Computed values

Q: What does PET-OMat-S+D3(BJ) (machine-learned potential) give for NaMg4LaSb4 [P2/m]?
A: The Voigt–Reuss–Hill shear modulus is 24.61 GPa and the isotropic Young's modulus in the Voigt–Reuss–Hill (VRH) scheme is 61.74 GPa.